DFT results

Co<sub>7</sub>Ga<sub>3</sub> intermetallic (C2/m) by HSE06 -> density of states within about 0.2 eV of the Fermi level 0.241 states/eV per atom, spin polarisation near the Fermi level -6.32 %, largest spin moment on one atom 2.202 μB
MgVIr<sub>4</sub>Ga<sub>2</sub> intermetallic (P4/mmm) by r²SCAN -> density of states within about 0.2 eV of the Fermi level 0.358 states/eV per atom, spin polarisation near the Fermi level 69.03 %, largest spin moment on one atom 1.113 μB
Hf3Pt (Cmcm), on the lattice of Hf3Co by BEEF-vdW -> density of states within about 0.2 eV of the Fermi level 1.087 states/eV per atom
titanium cobalt iridium silicide TiCo<sub>2</sub>IrSi<sub>5</sub> (P3m1), (0001) in-plane biaxial strain of +1% by optB88-vdW -> density of states within about 0.2 eV of the Fermi level 0.543 states/eV per atom, energy relative to the unstrained cell 1.919 meV/atom, mean in-plane stress, positive in tension 2.024 GPa
Ti7Te (Fm-3m) by r²SCAN -> density of states within about 0.2 eV of the Fermi level 1.290 states/eV per atom
rubidium samarium oxide RbSmO<sub>2</sub> (R-3m) by PBEsol -> density of states within about 0.2 eV of the Fermi level 1.605 states/eV per atom, mean Fermi velocity 0.527 10⁵ m/s, spin polarisation near the Fermi level 100 %, largest spin moment on one atom 5.034 μB
Sc<sub>3</sub>Rh<sub>2</sub>Pt intermetallic (P4/mmm) by r2SCAN+SOC (remark: doubtful) -> density of states within about 0.2 eV of the Fermi level 0.427 states/eV per atom
Cs2CrClBr5 (I4mm), -2.4% biaxial strain in the (001) plane by r²SCAN -> density of states within about 0.2 eV of the Fermi level 0.544 states/eV per atom, spin polarisation near the Fermi level 62.50 %, largest spin moment on one atom 2.845 μB, energy relative to the unstrained cell 2.573 meV/atom, mean in-plane stress, positive in tension -0.683 GPa
Sc<sub>2</sub>ZrTiCo<sub>4</sub> intermetallic (P4/mmm), (100) in-plane biaxial strain of +1.2% by PBEsol -> density of states within about 0.2 eV of the Fermi level 0.645 states/eV per atom, spin polarisation near the Fermi level 23.78 %, largest spin moment on one atom 0.724 μB, energy relative to the unstrained cell 2.802 meV/atom, mean in-plane stress, positive in tension 2.669 GPa
tantalum monoarsenide (TaAs) (P6<sub>3</sub>/mmc) by PBEsol -> density of states within about 0.2 eV of the Fermi level 0.527 states/eV per atom, mean Fermi velocity 4.872 10⁵ m/s
Co<sub>2</sub>PtPd intermetallic (P4/mmm), [001] axis strained by +1%, remaining dimensions unchanged by PBEsol -> density of states within about 0.2 eV of the Fermi level 1.164 states/eV per atom, spin polarisation near the Fermi level -70.08 %, largest spin moment on one atom 1.896 μB, orbital moment of the most magnetic element 0.102 μB, uniaxial stress, positive in tension 3.110 GPa
TaCu5 (P-62m) by r²SCAN -> density of states within about 0.2 eV of the Fermi level 0.399 states/eV per atom
Ta<sub>2</sub>RuPt intermetallic (Cmmm) by LDA -> density of states within about 0.2 eV of the Fermi level 0.544 states/eV per atom
Ti2MoS6, sheet, on the lattice of W2MoS6 by r²SCAN -> density of states within about 0.2 eV of the Fermi level 0.685 states/eV per atom
cadmium monoxide (CdO) (Fm-3m), +2% (001) biaxial strain, out-of-plane dimension fixed by PBEsol -> density of states within about 0.2 eV of the Fermi level 0.220 states/eV per atom, mean Fermi velocity 2.283 10⁵ m/s, energy relative to the unstrained cell 9.345 meV/atom, mean in-plane stress, positive in tension 5.682 GPa
2H-tantalum disulphide by r2SCAN+D3(BJ) -> density of states within about 0.2 eV of the Fermi level 0.757 states/eV per atom, energy relative to the P-6m2 structure 2.79 meV/atom
copper tantalum antimonide CuTa<sub>2</sub>Sb<sub>3</sub> (P-4m2) by SCAN+rVV10 -> density of states within about 0.2 eV of the Fermi level 0.507 states/eV per atom
ruthenium palladium nickel silicide RuPd<sub>2</sub>NiSi<sub>4</sub> (Pm), -1% [010] uniaxial strain by HSE06 -> density of states within about 0.2 eV of the Fermi level 0.143 states/eV per atom
Ca2N (R-3m) by LDA -> density of states within about 0.2 eV of the Fermi level 0.308 states/eV per atom, mean Fermi velocity 4.495 10⁵ m/s
ZrAgGe2 (P4/nmm) by HSE06 (remark: doubtful) -> density of states within about 0.2 eV of the Fermi level 0.343 states/eV per atom
In3Al2As5 (C2/m) by v2-sregTM -> density of states within about 0.2 eV of the Fermi level 0.470 states/eV per atom
Ta<sub>6</sub>V<sub>2</sub>Pt intermetallic (Immm) by HSE06 -> density of states within about 0.2 eV of the Fermi level 0.633 states/eV per atom
rock-salt gallium monotelluride by LDA -> density of states within about 0.2 eV of the Fermi level 0.375 states/eV per atom, mean Fermi velocity 12.09 10⁵ m/s
Zr3Ga (Pm-3m) by PBEsol -> density of states within about 0.2 eV of the Fermi level 0.696 states/eV per atom, mean Fermi velocity 3.726 10⁵ m/s, shear modulus (Hill average) 56.58 GPa, Young's modulus (Hill average) 144.7 GPa, elastic constant C11 157.1 GPa, elastic constant C12 85.13 GPa
barium calcium manganese antimonide BaCaMn<sub>4</sub>Sb<sub>4</sub> (Pm) by WC -> density of states within about 0.2 eV of the Fermi level 0.815 states/eV per atom, spin polarisation near the Fermi level -17.57 %, largest spin moment on one atom 2.676 μB
Hf<sub>2</sub>WS<sub>4</sub>Se<sub>2</sub> (Cm) by rev-vdW-DF2 -> density of states within about 0.2 eV of the Fermi level 0.441 states/eV per atom
Cr<sub>4</sub>GeC<sub>2</sub>As (P-6m2) by AM05 -> density of states within about 0.2 eV of the Fermi level 1.014 states/eV per atom, spin polarisation near the Fermi level 39.16 %, largest spin moment on one atom 1.322 μB
NbCr<sub>3</sub>CN<sub>3</sub> (P3m1) by HSE06 -> density of states within about 0.2 eV of the Fermi level 0.223 states/eV per atom
CaCuAsF (P4/nmm), +1% uniaxial strain along [100] by r²SCAN -> density of states within about 0.2 eV of the Fermi level 0.411 states/eV per atom, energy relative to the unstrained cell 0.548 meV/atom, uniaxial stress, positive in tension 0.496 GPa
CaAuBi intermetallic (P4/nmm) by HSE06 -> density of states within about 0.2 eV of the Fermi level 0.131 states/eV per atom
Ni<sub>5</sub>Cu intermetallic (P-6m2), (0001) in-plane biaxial strain of -1.5% by vdW-DF2 -> density of states within about 0.2 eV of the Fermi level 1.554 states/eV per atom, spin polarisation near the Fermi level -72.52 %, largest spin moment on one atom 0.565 μB
B2 MnPd, -3% (111) biaxial strain, out-of-plane dimension fixed by MS1 (remark: not the ground state) -> density of states within about 0.2 eV of the Fermi level 0.506 states/eV per atom, spin polarisation near the Fermi level -42.52 %, largest spin moment on one atom 4.061 μB, energy relative to the unstrained cell 32.67 meV/atom, mean in-plane stress, positive in tension -13.16 GPa; vs expt.: unstrained MnPd (P4/mmm): ordered moment 4.4 μB (for Mn, neutron diffraction)